DFT results

MACE-MPA-0 (machine-learned potential) run on orthorhombic Ag2AuPt (Pmm2) finished: formation energy per atom = -0.01 eV per atom
HSE06+D3(BJ) run on trigonal Sn2Hf3S2Se8 (P-3m1), neutral S-site vacancy, supercell size: 45 atoms, reference: pure elements (remark: doubtful: it includes the strain energy of another functional's geometry) finished: E_f = 1.83 eV
PET-OMAD-S (machine-learned potential) run on tetragonal SnIn2Zr5 (I4/mcm), Ge dopant on an In site, 1 in every 8 substituted finished: substitutional energy = -1.57 eV
MACE-MPA-0 (machine-learned potential) run on tetragonal Fe2TbSi2 (I4/mmm), neutral Tb-site vacancy, supercell size: 25 atoms, reference: pure elements (remark: not the ground state) finished: E_f = 4.36 eV
DFT (r2SCAN) run on Ta3Ir3RuAl (I4/mmm) finished: cell volume per atom = 15.3 Å^3/atom
DFT (r2SCAN) run on cubic Ni7Mn (Fm-3m), Ti dopant on a Mn site, 1 in every 4 substituted finished: near-Fermi-level density of states (DOS, window half-width ≈ 0.4 eV) = 0.939 states/eV per atom, spin polarisation in the vicinity of the Fermi level = -63.16 %, maximum spin magnetic moment on a single atom = 3.643 Bohr magnetons
mBEEF run on cubic AlRuCrHf (F-43m), (110) surface plane, slab thickness = 11.0 Å (remark: doubtful: it includes the strain energy of another functional's geometry) finished: E_surf = 2.37 J/m²
DFT-PBEsol run on Mg4Rh5Ge (P4/mmm) finished: lowest zone-center optical phonon frequency (negative if imaginary) = 60.45 cm⁻¹
DFT-PBEsol run on tetragonal GaCo4Sc5 (P4/mmm), (110) surface plane, slab thickness = 6.6 Å finished: E_surf = 1.80 J/m²
DFT (r2SCAN) run on Fe11RuSi2 (Cm), close pair finished: near-Fermi-level density of states (DOS, window half-width ≈ 0.4 eV) = 0.603 states/eV per atom, spin polarisation in the vicinity of the Fermi level = -33.31 %, total magnetization of the cell = 56.93 Bohr magnetons, maximum spin magnetic moment on a single atom = 2.790 Bohr magnetons, defect pairing energy (negative when pairing is favourable) = -0.435 eV
DFT (LDA) run on YScAlIn3Te6 (C2) finished: cell volume per atom = 29.1 Å^3/atom
r2SCAN+rVV10 run on cubic AlPtMnTi (F-43m), (110) surface plane, slab thickness = 6.3 Å finished: maximum spin magnetic moment on a single atom = 4.208 Bohr magnetons
DFT-PBEsol run on trigonal plutonium sesquioxide (P-3m1), (0001) surface plane, slab thickness = 11.7 Å finished: average distance from each atom to its closest neighbor = 2.318 Å, vertical distance between the film's topmost and bottommost nuclei = 10.01 Å, minimum distance between any two atoms = 2.253 Å
hybrid DFT (HSE06) run on Ag6InAl (R-3) (remark: doubtful: it includes the strain energy of another functional's geometry) finished: formation energy per atom = -0.01 eV per atom
PET-OMAD-S (machine-learned potential) run on orthorhombic B2NP (Pmc21) finished: formation energy per atom = -0.46 eV per atom
PET-MAD-S 1.6 (machine-learned potential) run on tetragonal Cu2RhMg (P4/mmm), neutral N interstitial, supercell size: 32 atoms, reference: pure elements finished: E_f = 0.74 eV
EAM (force field) run on tetragonal Cu2PtCo (P4mm) finished: cell volume per atom = 12.1 Å^3/atom
DFT-PBEsol run on cubic GaRhRuZr (F-43m), W dopant on a Zr site, 1 in every 8 substituted finished: substitutional energy = 2.44 eV
DFT-PBEsol run on orthorhombic Ga5NAs4 (Imm2), (100) surface plane, slab thickness = 5.8 Å finished: calculated energy band gap = 0.42 eV
r2SCAN+SOC run on TiPt6Ga (P4/mmm), neutral He interstitial, 32-atom cell, from the pure elements (remark: doubtful: it includes the strain energy of another functional's geometry) finished: E_f = 4.04 eV
hybrid DFT (HSE06) run on tetragonal Ni4PdPt3 (P4mm), (110) surface plane, slab thickness = 9.5 Å (remark: doubtful: the cells may be in different spin or electronic states, so their differences needn't come from the stated change) finished: near-Fermi-level density of states (DOS, window half-width ≈ 0.2 eV) = 0.299 states/eV per atom, spin polarisation in the vicinity of the Fermi level = -16.21 %, maximum spin magnetic moment on a single atom = 1.393 Bohr magnetons
DFT-PBEsol run on orthorhombic CuBa2Ge3 (Fmmm), neutral Ba-site vacancy (next to 2 Cu and 10 Ge), supercell size: 24 atoms finished: near-Fermi-level density of states (DOS, window half-width ≈ 0.4 eV) = 0.432 states/eV per atom
DFT (LDA) run on Rh2Pt5 (C2/m) (remark: doubtful: it includes the strain energy of another functional's geometry) finished: formation energy per atom = 0.01 eV per atom
DFT-PBEsol run on monoclinic AgRbO2 (C2/c), (100) surface plane, slab thickness = 13.1 Å finished: E_vac − E_CBM = 4.20 eV
DFT (r2SCAN) run on trigonal Zn3CdS2Te2 (P3m1), Sb dopant on a Te site (site 1 of 2), 1 in every 8 substituted (remark: doubtful: the moment doesn't fit the electron count, so bands are partly filled on this k-mesh) finished: calculated largest gap near E_F = 0.328 eV, calculated E_LUMO − E_HOMO = 0.000 eV
DFT (r2SCAN) run on orthorhombic Ga4Zn3PtSr2 (C222), Al dopant on a Zn site (5-fold site), 1 in every 9 substituted finished: unit-cell parameter a = 6.133 Å, length of lattice vector b = 6.172 Å, lattice parameter c = 10.65 Å, mean distance between the dopant and its 5 nearest neighbours = 2.624 Å, relative change in mean atomic volume = 0.596 %
LDA+U run on Mg3CdZn4O8 (C2), Ni substituting for Zn (site 1 of 3), 1 in 8 finished: calculated largest gap near E_F = 1.065 eV, calculated E_LUMO − E_HOMO = 1.065 eV
r2SCAN+D3(BJ)-ATM run on In4Al3P7 (R3m) finished: calculated largest gap near E_F = 1.390 eV, calculated E_LUMO − E_HOMO = 1.390 eV
DFT (r2SCAN) run on tetragonal FeCr4Nb5 (P4/mmm), (110) surface plane, slab thickness = 6.5 Å finished: average distance from each atom to its closest neighbor = 2.632 Å, vertical distance between the film's topmost and bottommost nuclei = 4.505 Å, minimum distance between any two atoms = 2.538 Å
HSE06+D3(BJ) run on monoclinic titanium disulfide (C2/m) finished: calculated E_g^dir = 1.133 eV
DFT (r2SCAN) run on tetragonal Pd9TaMg2 (P4/mmm), neutral H interstitial, supercell size: 24 atoms finished: near-Fermi-level density of states (DOS, window half-width ≈ 0.4 eV) = 0.597 states/eV per atom
hybrid DFT (HSE06) run on tetragonal Ta4N5 (I4/m), (100) surface plane, slab thickness = 3.4 Å finished: electron work function = 2.97 eV